Cs<sub>2</sub>NaNbSn<sub>5</sub> [Cmcm, #63]; PBE; theoretical density: 4.63 g/cc; decomposition energy (negative if stable): 65 meV per atom; E<sub>coh</sub>: 3.00 eV/atom; electronic density of states at the Fermi level N(E<sub>F</sub>): 0.65 per eV per atom
PtBaO₃ [P6₃/mmc]; HSE06; calculated smallest direct gap: 3.76 eV
CaMn4Pd3O12 [Im-3]; PBE; calculated E<sub>g</sub>: 0.07 eV
Nd<sub>4</sub>N<sub>2</sub>S<sub>3</sub> [C2/m, #12]; PBE; theoretical density: 5.37 g/cc; decomposition energy (negative if stable): -35 meV per atom
CsSnBr<sub>3</sub> [I4/mcm, #140]; r²SCAN+rVV10; cell volume per atom: 38.0 Å³ per atom
LaAlN<sub>2</sub> [P2<sub>1</sub>/c, #14]; r²SCAN; cell volume per atom: 14.7 Å³ per atom
NiNbCl<sub>6</sub> [P312, #149]; r²SCAN+U; calculated E<sub>g</sub>: 0.53 eV
NiV<sub>2</sub>O<sub>6</sub> [C2/c, #15]; r²SCAN+U; volume expansion upon Li insertion: -2.1 %; average Li insertion potential vs. Li metal: 2.83 V; average binding energy of interstitial Li: 2.83 eV/atom; E<sub>hull</sub> of the Li-filled phase (that phase excluded from the hull): 51 meV per atom; average lithium insertion voltage: 2.83 V
LiCu<sub>3</sub>HfS<sub>4</sub> [R3m, #160]; r²SCAN+rVV10; formation energy per atom: -0.92 eV/atom
MoCl<sub>3</sub> [P6<sub>3</sub>/mcm, #193]; r²SCAN+rVV10; total magnetic moment per atom: 0.00 Bohr magnetons per atom
CsSnSb [P6<sub>3</sub>mc, #186]; optB86b-vdW; formation energy per atom: -0.40 eV/atom
Y<sub>2</sub>Ni<sub>2</sub>Pb [P4/mbm, #127]; r²SCAN; cell volume per atom: 20.3 Å³ per atom
Cs<sub>2</sub>PtF<sub>6</sub> [P-3m1, #164]; r²SCAN; total magnetic moment per atom: 0.00 Bohr magnetons per atom
Rb<sub>3</sub>As<sub>2</sub>Br<sub>9</sub> [P-3m1, #164]; r²SCAN+rVV10; theoretical density: 4.14 g/cc; decomposition energy (negative if stable): -39 meV per atom; E<sub>coh</sub>: 2.75 eV/atom
ErRhSn [P-62m, #189]; PBE; modulus of rigidity (G): 41.8 GPa; tensile modulus: 111 GPa
SiPN3 [Cm]; HSE06; calculated smallest direct gap: 5.26 eV